Simulation summary

We ran r2SCAN+rVV10 on NaSn(C2O4)F·H2O in P-1 and found that its H rms displacement from equilibrium along a, ⟨u_a²⟩^(1/2), at 298 K is 0.192 Å, its u_rms(H) along b at 298 K is 0.225 Å, its square root of the c-axis mean-square displacement (MSD) of H at 298 K is 0.176 Å, its C rms displacement from equilibrium along a, ⟨u_a²⟩^(1/2), at 298 K is 0.111 Å, its u_rms(C) along b at 298 K is 0.147 Å and its square root of the c-axis mean-square displacement (MSD) of C at 298 K is 0.122 Å.
When cristobalite-type BAsO4 is calculated with DFT (r2SCAN), the square root of the c-axis mean-square displacement (MSD) of B at 298 K is 0.075 Å, the √⟨u_⊥c²⟩ of B at 298 K is 0.075 Å, the square root of the c-axis mean-square displacement (MSD) of As at 298 K is 0.068 Å, the √⟨u_⊥c²⟩ of As at 298 K is 0.066 Å, the square root of the c-axis mean-square displacement (MSD) of O at 298 K is 0.093 Å and the √⟨u_⊥c²⟩ of O at 298 K is 0.083 Å.
When tetragonal CoGa2S4 in I-42m is calculated with DFT (r2SCAN), the square root of the c-axis mean-square displacement (MSD) of Co at 298 K is 0.089 Å, the √⟨u_⊥c²⟩ of Co at 298 K is 0.099 Å, the square root of the c-axis mean-square displacement (MSD) of Ga at 298 K is 0.096 Å, the √⟨u_⊥c²⟩ of Ga at 298 K is 0.089 Å, the square root of the c-axis mean-square displacement (MSD) of S at 298 K is 0.092 Å and the √⟨u_⊥c²⟩ of S at 298 K is 0.094 Å.
When Y2Zr2N3 in C2/m is calculated with DFT (r2SCAN), the Y rms displacement from equilibrium along a, ⟨u_a²⟩^(1/2), at 298 K is 0.059 Å, the u_rms(Y) along b at 298 K is 0.057 Å, the square root of the c-axis mean-square displacement (MSD) of Y at 298 K is 0.059 Å, the Zr rms displacement from equilibrium along a, ⟨u_a²⟩^(1/2), at 298 K is 0.059 Å, the u_rms(Zr) along b at 298 K is 0.058 Å and the square root of the c-axis mean-square displacement (MSD) of Zr at 298 K is 0.057 Å.
We ran DFT (r2SCAN) on orthorhombic CdGaON in Pca2_1 and found that its O rms displacement from equilibrium along a, ⟨u_a²⟩^(1/2), at 298 K is 0.089 Å, its u_rms(O) along b at 298 K is 0.074 Å, its square root of the c-axis mean-square displacement (MSD) of O at 298 K is 0.099 Å, its N rms displacement from equilibrium along a, ⟨u_a²⟩^(1/2), at 298 K is 0.070 Å, its u_rms(N) along b at 298 K is 0.079 Å and its square root of the c-axis mean-square displacement (MSD) of N at 298 K is 0.070 Å.
We ran DFT (r2SCAN) on orthorhombic CuGeON in Pmc2_1 and found that its Cu rms displacement from equilibrium along a, ⟨u_a²⟩^(1/2), at 298 K is 0.109 Å, its u_rms(Cu) along b at 298 K is 0.084 Å, its square root of the c-axis mean-square displacement (MSD) of Cu at 298 K is 0.091 Å, its Ge rms displacement from equilibrium along a, ⟨u_a²⟩^(1/2), at 298 K is 0.065 Å, its u_rms(Ge) along b at 298 K is 0.067 Å and its square root of the c-axis mean-square displacement (MSD) of Ge at 298 K is 0.074 Å.
When hexagonal BaMnO3 in P6_3cm is calculated with r2SCAN+U, the square root of the c-axis mean-square displacement (MSD) of Ba at 298 K is 0.126 Å, the √⟨u_⊥c²⟩ of Ba at 298 K is 0.087 Å, the square root of the c-axis mean-square displacement (MSD) of Mn at 298 K is 0.075 Å, the √⟨u_⊥c²⟩ of Mn at 298 K is 0.073 Å, the square root of the c-axis mean-square displacement (MSD) of O at 298 K is 0.093 Å and the √⟨u_⊥c²⟩ of O at 298 K is 0.089 Å.
When trigonal InGeIrO6 in P-31c is calculated with DFT (r2SCAN), the square root of the c-axis mean-square displacement (MSD) of O at 298 K is 0.075 Å and the √⟨u_⊥c²⟩ of O at 298 K is 0.070 Å.
We ran r2SCAN+rVV10 on orthorhombic TlGeI3 in Pnma and found that its I rms displacement from equilibrium along a, ⟨u_a²⟩^(1/2), at 298 K is 0.150 Å, its u_rms(I) along b at 298 K is 0.135 Å and its square root of the c-axis mean-square displacement (MSD) of I at 298 K is 0.148 Å.
When tetragonal AgIn3As2Se2 in P-4m2 is calculated with r2SCAN+rVV10, the square root of the c-axis mean-square displacement (MSD) of Se at 298 K is 0.122 Å and the √⟨u_⊥c²⟩ of Se at 298 K is 0.146 Å.
When tetragonal HfCuGe in I4/mmm is calculated with DFT (r2SCAN), the square root of the c-axis mean-square displacement (MSD) of Hf at 298 K is 0.064 Å, the √⟨u_⊥c²⟩ of Hf at 298 K is 0.062 Å, the square root of the c-axis mean-square displacement (MSD) of Cu at 298 K is 0.076 Å, the √⟨u_⊥c²⟩ of Cu at 298 K is 0.088 Å, the square root of the c-axis mean-square displacement (MSD) of Ge at 298 K is 0.069 Å and the √⟨u_⊥c²⟩ of Ge at 298 K is 0.063 Å.
When tetragonal Mn3Ge in I4/mmm is calculated with DFT (r2SCAN), the square root of the c-axis mean-square displacement (MSD) of Mn at 298 K is 0.071 Å, the √⟨u_⊥c²⟩ of Mn at 298 K is 0.067 Å, the square root of the c-axis mean-square displacement (MSD) of Ge at 298 K is 0.071 Å and the √⟨u_⊥c²⟩ of Ge at 298 K is 0.067 Å.
When NiScON in P4/mmm is calculated with DFT (r2SCAN), the square root of the c-axis mean-square displacement (MSD) of Ni at 298 K is 0.059 Å, the √⟨u_⊥c²⟩ of Ni at 298 K is 0.074 Å, the square root of the c-axis mean-square displacement (MSD) of Sc at 298 K is 0.060 Å, the √⟨u_⊥c²⟩ of Sc at 298 K is 0.057 Å, the square root of the c-axis mean-square displacement (MSD) of O at 298 K is 0.057 Å and the √⟨u_⊥c²⟩ of O at 298 K is 0.082 Å.
We ran r2SCAN+U on orthorhombic CsVOF3 in Pbam and found that its O rms displacement from equilibrium along a, ⟨u_a²⟩^(1/2), at 298 K is 0.119 Å, its u_rms(O) along b at 298 K is 0.169 Å, its square root of the c-axis mean-square displacement (MSD) of O at 298 K is 0.172 Å, its F rms displacement from equilibrium along a, ⟨u_a²⟩^(1/2), at 298 K is 0.141 Å, its u_rms(F) along b at 298 K is 0.149 Å and its square root of the c-axis mean-square displacement (MSD) of F at 298 K is 0.126 Å.
When vysotskite (PdS) is calculated with DFT (r2SCAN), the square root of the c-axis mean-square displacement (MSD) of Pd at 298 K is 0.076 Å, the √⟨u_⊥c²⟩ of Pd at 298 K is 0.078 Å, the square root of the c-axis mean-square displacement (MSD) of S at 298 K is 0.075 Å and the √⟨u_⊥c²⟩ of S at 298 K is 0.077 Å.
When BaGa2Se4 in Cccm is calculated with r2SCAN+rVV10, the Se rms displacement from equilibrium along a, ⟨u_a²⟩^(1/2), at 298 K is 0.107 Å, the u_rms(Se) along b at 298 K is 0.116 Å and the square root of the c-axis mean-square displacement (MSD) of Se at 298 K is 0.116 Å.
When tetragonal Cu2MnAlSe4 in I-4 is calculated with DFT (r2SCAN), the square root of the c-axis mean-square displacement (MSD) of Cu at 298 K is 0.128 Å, the √⟨u_⊥c²⟩ of Cu at 298 K is 0.129 Å, the square root of the c-axis mean-square displacement (MSD) of Mn at 298 K is 0.114 Å, the √⟨u_⊥c²⟩ of Mn at 298 K is 0.120 Å, the square root of the c-axis mean-square displacement (MSD) of Al at 298 K is 0.109 Å and the √⟨u_⊥c²⟩ of Al at 298 K is 0.109 Å.
When monoclinic CsCrV2O7 in P2/c is calculated with r2SCAN+U, the V rms displacement from equilibrium along a, ⟨u_a²⟩^(1/2), at 298 K is 0.077 Å, the u_rms(V) along b at 298 K is 0.070 Å, the square root of the c-axis mean-square displacement (MSD) of V at 298 K is 0.068 Å, the O rms displacement from equilibrium along a, ⟨u_a²⟩^(1/2), at 298 K is 0.095 Å, the u_rms(O) along b at 298 K is 0.084 Å and the square root of the c-axis mean-square displacement (MSD) of O at 298 K is 0.087 Å.
We ran r2SCAN+U on monoclinic CrWO3 in P2_1/c and found that its O rms displacement from equilibrium along a, ⟨u_a²⟩^(1/2), at 298 K is 0.073 Å, its u_rms(O) along b at 298 K is 0.071 Å and its square root of the c-axis mean-square displacement (MSD) of O at 298 K is 0.082 Å.
We ran DFT (r2SCAN) on rhombohedral Ba2CaC6O6N6 in R-3 and found that its square root of the c-axis mean-square displacement (MSD) of O at 298 K is 0.138 Å, its √⟨u_⊥c²⟩ of O at 298 K is 0.092 Å, its square root of the c-axis mean-square displacement (MSD) of N at 298 K is 0.141 Å and its √⟨u_⊥c²⟩ of N at 298 K is 0.083 Å.
When rhombohedral YMg2Cr3S8 in R-3m is calculated with DFT (r2SCAN), the square root of the c-axis mean-square displacement (MSD) of S at 298 K is 0.090 Å and the √⟨u_⊥c²⟩ of S at 298 K is 0.087 Å.
When trigonal Sr3Ga3Ge2TaO14 in P321 is calculated with DFT (r2SCAN), the square root of the c-axis mean-square displacement (MSD) of Ta at 298 K is 0.062 Å, the √⟨u_⊥c²⟩ of Ta at 298 K is 0.073 Å, the square root of the c-axis mean-square displacement (MSD) of O at 298 K is 0.089 Å and the √⟨u_⊥c²⟩ of O at 298 K is 0.102 Å.
We ran DFT (r2SCAN) on orthorhombic Na2PtSe2 in Cmc2_1 and found that its Se rms displacement from equilibrium along a, ⟨u_a²⟩^(1/2), at 298 K is 0.096 Å, its u_rms(Se) along b at 298 K is 0.121 Å and its square root of the c-axis mean-square displacement (MSD) of Se at 298 K is 0.106 Å.
When Tl2Mn(H2P2O7)2·2H2O in P-1 is calculated with r2SCAN+U, the H rms displacement from equilibrium along a, ⟨u_a²⟩^(1/2), at 298 K is 0.189 Å, the u_rms(H) along b at 298 K is 0.189 Å, the square root of the c-axis mean-square displacement (MSD) of H at 298 K is 0.177 Å, the P rms displacement from equilibrium along a, ⟨u_a²⟩^(1/2), at 298 K is 0.110 Å, the u_rms(P) along b at 298 K is 0.137 Å and the square root of the c-axis mean-square displacement (MSD) of P at 298 K is 0.118 Å.
We ran DFT (r2SCAN) on orthorhombic YRh3Si2 in Imma and found that its Y rms displacement from equilibrium along a, ⟨u_a²⟩^(1/2), at 298 K is 0.088 Å, its u_rms(Y) along b at 298 K is 0.079 Å, its square root of the c-axis mean-square displacement (MSD) of Y at 298 K is 0.084 Å, its Rh rms displacement from equilibrium along a, ⟨u_a²⟩^(1/2), at 298 K is 0.082 Å, its u_rms(Rh) along b at 298 K is 0.065 Å and its square root of the c-axis mean-square displacement (MSD) of Rh at 298 K is 0.067 Å.
When orthorhombic CuAl2Si2O7F2 in Pnma is calculated with DFT (r2SCAN), the Cu rms displacement from equilibrium along a, ⟨u_a²⟩^(1/2), at 298 K is 0.075 Å, the u_rms(Cu) along b at 298 K is 0.055 Å, the square root of the c-axis mean-square displacement (MSD) of Cu at 298 K is 0.082 Å, the Al rms displacement from equilibrium along a, ⟨u_a²⟩^(1/2), at 298 K is 0.058 Å, the u_rms(Al) along b at 298 K is 0.058 Å and the square root of the c-axis mean-square displacement (MSD) of Al at 298 K is 0.061 Å.
We ran DFT (r2SCAN) on monoclinic Ho2Te4O11 in C2/c and found that its Ho rms displacement from equilibrium along a, ⟨u_a²⟩^(1/2), at 298 K is 0.069 Å, its u_rms(Ho) along b at 298 K is 0.074 Å, its square root of the c-axis mean-square displacement (MSD) of Ho at 298 K is 0.081 Å, its Te rms displacement from equilibrium along a, ⟨u_a²⟩^(1/2), at 298 K is 0.080 Å, its u_rms(Te) along b at 298 K is 0.080 Å and its square root of the c-axis mean-square displacement (MSD) of Te at 298 K is 0.079 Å.
We ran DFT (r2SCAN) on Au3AsS3 in R3c and found that its square root of the c-axis mean-square displacement (MSD) of Au at 298 K is 0.141 Å, its √⟨u_⊥c²⟩ of Au at 298 K is 0.154 Å, its square root of the c-axis mean-square displacement (MSD) of As at 298 K is 0.113 Å, its √⟨u_⊥c²⟩ of As at 298 K is 0.134 Å, its square root of the c-axis mean-square displacement (MSD) of S at 298 K is 0.139 Å and its √⟨u_⊥c²⟩ of S at 298 K is 0.135 Å.
We ran DFT (r2SCAN) on Ca2BeSi2O7 in P-421m and found that its square root of the c-axis mean-square displacement (MSD) of O at 298 K is 0.077 Å and its √⟨u_⊥c²⟩ of O at 298 K is 0.089 Å.
When monoclinic SrCaGaGeN in P2_1/m is calculated with DFT (r2SCAN), the N rms displacement from equilibrium along a, ⟨u_a²⟩^(1/2), at 298 K is 0.083 Å, the u_rms(N) along b at 298 K is 0.101 Å and the square root of the c-axis mean-square displacement (MSD) of N at 298 K is 0.108 Å.
When tetradymite-type Bi2Te2Se in R-3m is calculated with r2SCAN+rVV10, the square root of the c-axis mean-square displacement (MSD) of Bi at 298 K is 0.132 Å, the √⟨u_⊥c²⟩ of Bi at 298 K is 0.108 Å, the square root of the c-axis mean-square displacement (MSD) of Te at 298 K is 0.121 Å, the √⟨u_⊥c²⟩ of Te at 298 K is 0.105 Å, the square root of the c-axis mean-square displacement (MSD) of Se at 298 K is 0.110 Å and the √⟨u_⊥c²⟩ of Se at 298 K is 0.102 Å.
When hexagonal SrO in P6_3/mmc is calculated with DFT (r2SCAN), the square root of the c-axis mean-square displacement (MSD) of Sr at 298 K is 0.078 Å, the √⟨u_⊥c²⟩ of Sr at 298 K is 0.076 Å, the square root of the c-axis mean-square displacement (MSD) of O at 298 K is 0.085 Å and the √⟨u_⊥c²⟩ of O at 298 K is 0.089 Å.